Computed values

With r2SCAN, we obtain for BeHg2Te3 in Cmc21, No. 36 a directionally averaged hole effective mass (harmonic mean) of 0.173 m0.
Calculations on HfMoO5 in C2/c with r2SCAN (remark: doubtful) yield a directionally averaged hole effective mass (harmonic mean) of 0.631 m0.
Calculations on Au2O3 in Fdd2, No. 43 with PBEsol yield a directionally averaged hole effective mass (harmonic mean) of 2.035 m0.
With PBEsol, we obtain for AlGa3P2As2 in P-1, No. 2 a directionally averaged hole effective mass (harmonic mean) of 0.216 m0 and an E_mix (ref. Ga2PAs and Al2PAs, both P21/m) of -5.363 meV per atom.
Calculations on Sc2Ga3AlN6 in Cmmm, No. 65 with r2SCAN yield a directionally averaged hole effective mass (harmonic mean) of 0.403 m0.
Calculations on AcZnPO in P4/nmm, No. 129 with r²SCAN+D3(BJ) yield a directionally averaged hole effective mass (harmonic mean) of 0.415 m0.
With rVV10, we obtain for a 2D form of CrGaSe3 in P21/m, No. 11 (N = 2 layers) a directionally averaged hole effective mass (harmonic mean) of 0.767 m0 and a largest local magnetic moment (spin contribution) of 2.930 Bohr magnetons.
With r²SCAN+D3(BJ), we obtain for W2MoS4Te2 in Cm, No. 8 a directionally averaged hole effective mass (harmonic mean) of 0.839 m0.
With GLLB-SC, we obtain for ZrSHCl in R3m, No. 160 a directionally averaged hole effective mass (harmonic mean) of 0.907 m0.
With TASK, we obtain for SrLaBiZrO6 in R3, No. 146 a directionally averaged hole effective mass (harmonic mean) of 1.904 m0.
With r²SCAN+D3(BJ), we obtain for Rb2AuCl in R-3m, No. 166 a directionally averaged hole effective mass (harmonic mean) of 2.742 m0.
Calculations on Cs2CaClI3 in Immm, No. 71 with PBEsol (remark: doubtful) yield a directionally averaged hole effective mass (harmonic mean) of 1.420 m0.